With RPBE//r2SCAN+rVV10, we obtain for the reaction Sn-O-H* + ZnEt2 → Sn-O-ZnEt* + C2H6 (next cycle's ligand exchange; following O-H* + SnCl4 → O-SnCl3* + HCl and then O-SnCl3* + H2O → O-SnCl2(OH)* + HCl and then O-SnCl2(OH)* + H2O → O-SnCl(OH)2* + HCl and then O-SnCl(OH)2* + H2O → O-Sn(OH)3* + HCl; the grafted Sn is bonded to one O and one OH of the surface) on α-cristobalite SiO2(101) with 4.9 single silanols per nm² (1.63 nm² cell) (remark: not checked against measurements; the starting surface has a lower form) an adsorption energy before reaction (negative if bound) of 0.49 eV, a reaction energy (from the separated reactants to the separated products) of -1.10 eV, a reaction energy (from the separated reactants to the separated products, at the best site found) of -0.96 eV, a reaction energy (from the separated reactants to the adsorbed products, before desorption) of -0.78 eV and a desorption energy of the gaseous product of -0.32 eV.